Simulation summary

At the DFT-r2SCAN level, V_{P}-H_{i} in gallium phosphide (q = +2, C3v) shows a d(H–Ga) at the defect (64-atom host supercell, 1 k-point) of 1.629 Å and a total spin magnetic moment of 0 μB.

According to DFT-HSE06, polar orthorhombic (Pca21) ZrO2 with V on 3.12% of the cation sites and N on 1.56% of the anion sites (mechanically free, single Zr31VO63N SQS, monodomain, long axis as 1, polarization as 3, sign of P taken from the fluorite reference) (remark: not checked against measurements; functionals disagree widely) has a piezoelectric coefficient d33 of -1.4 pm/V and a d33,f of a substrate-clamped film along the c axis of -3.68 pm/V.

At the PBE0-D3(BJ)//ωB97X-D3(BJ) level, the product complex of the gas-phase silylation Mo(CH2CHCH2)Cp(CO)2 + SiHCl3 → Mo(SiCl3)Cp(CO)2 + CH3CHCH2 (S = 0) (remark: not checked against measurements) shows a H_rel (298 K, separated reactants as zero) of -63.6 kJ/mol.

According to ωB97M-V//ωB97X-D3(BJ), the gas-phase dissociation CoCp(CO)(OH2) → CoCp(CO) + H2O (remark: not checked against measurements; a ground state's spin is unsure) has a dissociation energy at 0 K of 0.31 eV.

According to BEEF-vdW on rev-vdW-DF2 geometries, an ordered monolayer of the phosphonic acid C10H6F17O3P (R-PO(OH)2 → RPO3H* + ½ H2, R = 1H,1H,2H,2H-perfluorodecyl) on clean Rh(111) (grafting density 3.22 molecules/nm², 2 per simulation cell) (remark: not checked against measurements) has an energy of reaction per attached molecule starting from the unfunctionalised substrate and the gas (negative if downhill) of -1.69 eV and a substrate work function before coating of 5.37 eV.

According to r²SCAN+rVV10, MoCl5 on the Ge(100)-(2×1):H surface, one H on every dimer atom (adsorbed without dissociation, 0.78/nm²) (remark: the gap nearly closes, so it's sensitive to the cell and method) has a substrate deformation energy E_def,sub of 0.14 eV, a molecular deformation energy on adsorption of 0.34 eV, an interaction energy (E_int) of the distorted fragments, adsorbate and surface of -1.40 eV, an E_ads,nl (nonlocal dispersion part of the adsorption energy) of -0.49 eV, a zero-point energy change upon adsorption (ΔZPE) of 0.01 eV and a maximum harmonic frequency of the adsorbate of 397 cm⁻¹.

At the r²SCAN+rVV10 with HSE06 band edges level, Cr on Ge's site in Ge4SeS3 (P-1) (an ordered alloy, on the 2i site with 2 S + 1 Se neighbours at a mean 2.48 Å) (remark: such peaks were too low in GaN; this method missed its lab check on levels) shows a peak photon energy emitted if hole capture by the -1 charge state is radiative of 0.97 eV.

At the DFT-HSE06 level, S_{Si}-N_{i} in silicon (charge 0, spin 1/2, about Cs symmetry, nucleus: Si with 4 Si at 2.36 to 2.37 Å, 3.8 Å from the atom with the most spin, mean of 2 alike) (remark: the cell is far too small for this state) shows a spin-up minus spin-down electron count in the atom's Voronoi cell of 0.015 electrons, a Ns↑ − Ns↓ in the atom's PAW sphere of 0.002 electrons, a l = 1 component of the spin population in the atom's PAW sphere of 0.002 electrons and a d-orbital spin population in the atom's PAW sphere of 0.001 electrons.

According to DFT-r2SCAN, Ti on Ga's site next to a vacancy of O in beta-Ga2O3 (C2/m) (on the Ga site with 6 O neighbours at a mean 2.00 Å and the O site with 4 Ga neighbours at a mean 2.01 Å, net spin 1 μB at charge +2 and 0 μB at charge +1, in a metastable form at charge +1) (remark: one charge is never the lowest (negative U); it has rearranged away from the named sites; the pair isn't bound at some charges; this method missed its lab check) has a (2+/+) thermodynamic transition level above the valence band edge of 1.16 eV and a (2+/+) thermodynamic transition level below the conduction band edge of 1.86 eV.

At the ωB97M-V/SMD//B3LYP-D4 level, the transition state in the aqueous oxidation of the Si-Ge bond of SiH3-GeH3 (a cluster model of SiGe) by H2SO5 (3 further explicit waters, etchant at 1 mol/L, its parts already together, one-step oxidation; at this point: Si-O forms, Ge-O forms, Si-Ge breaks, O-O breaks and 2 H transfers) shows a Si-Ge WBO (bond to leaving group) of 0.76, an IAO partial charge of the central Si of 0.64 e, an intrinsic atomic orbital (IAO) charge of the departing germanium of 0.18 e and a bond order (Wiberg) of the nascent Si–O bond of 0.38.

At the DFT-r2SCAN level, the (0001) surface of ZnO (P63mc) (wurtzite structure, 20.9 Å slab, with a stepped cut in a cell of 6.48 × 6.48 Å at 60°, on one of the slab's two faces, for the O atom 0.24 Å below the outermost atom) (remark: may depend on the slab's thickness) shows a partial charge from Bader analysis of -1.25 e and a minimum O-Zn distance of 1.927 Å.

At the LC-ωPBE-D3(BJ)/SMD//B3LYP-D4 level, aqueous-phase Si–O bond scission in the SiO2 cluster model Si(OH)F2-OSi(OH)3 by HO2⁻ without O–O cleavage in the anion (3 additional explicit H₂O, etchant at 1 mol L⁻¹, associative reaction path) (remark: this method missed its lab check) shows a relative Gibbs energy of the pre-reactive complex (25 °C, separated reactants as zero) of -44.2 kJ/mol, a ΔG‡(TS1) vs. separated reactants (Si–O formation + H transfer, 25 °C) of -3.2 kJ/mol, a ΔG of the first intermediate (adduct) vs. separated reactants at 25 °C of -43.1 kJ/mol, a relative free energy of TS2 at 25 °C (Si-O bond formation, separated reactants taken as zero) of -3.2 kJ/mol, a ΔG of the second intermediate vs. separated reactants (adduct, 25 °C) of -12.8 kJ/mol and a G_rel of the 3rd TS (3 H transfers, T = 25 °C, separated reactants as reference) of 16.0 kJ/mol.

According to DFT (LDA), the antipolar Pbca phase of Hf0.5Zr0.5O2 with Be substituted on 3.12% of the cation sites and 1.56% of the O sites vacant for charge compensation (in-plane cell vectors of the polar phase's (001) plane scaled by +2% biaxial strain, own orientation of lowest energy, one special quasi-random Zr16Hf15BeO63 cell) (remark: not checked against measurements) has an energy above the polar Pca2_1 film of -23.5 meV per formula unit.

According to DFT-r2SCAN, a Ga atom (bonded to 4 O; 2.07 Å from the defect) at an O vacancy holding one H (charge +1; as H on metal; the missing O was bonded to 3 Ga; nearest metals Ga at 1.9 Å, Ga at 2.1 Å, Ga at 2.4 Å, Ga at 3.4 Å and Ga at 3.6 Å) in indium gallium oxide (amorphous, 1 In per 5 Ga) (remark: such values missed their lab check; a learned potential made the glass; includes a lasting rearrangement of the glass) has a C_Q(⁷¹Ga) of 14.6 MHz and a quadrupole asymmetry parameter η of 0.73.

At the harmonic transition-state theory on RPBE//rev-vdW-DF2 level, the reaction HCOOH* → COOH* + H* on Ru(10-15) precovered with 8.9 CO per nm² (1.35 nm² cell) (remark: the layer rearranges into a higher form than its reference, and a lower one may exist; the barrier may be too high, as the path starts above the reactants' lowest state; the search may have missed a lower arrangement of the layer; the reactant is unbound in this method, so this means little) shows a log10 of the forward rate constant in s⁻¹ at 200 °C of 7.5, a log10 of the forward rate constant in s⁻¹ at 300 °C of 8.4 and a log10 of the forward rate constant in s⁻¹ at 400 °C of 9.1.

According to r²SCAN on HSE06 geometries, Au_{Zr} in monoclinic zirconia (#14) (charge +2, spin 1/2, about C1 symmetry, nucleus: O with 1 Au at 2.07 Å and 3 Zr at 2.25 to 2.61 Å, 2.56 Å from the atom with the most spin) (remark: in a test radical the isotropic part was over 25% off the all-electron value) has a ¹⁷O isotropic hyperfine coupling constant of -13.4 MHz and an electron–nuclear dipolar coupling constant T for ¹⁷O (A∥ = A_iso + 2T) of -11.2 MHz.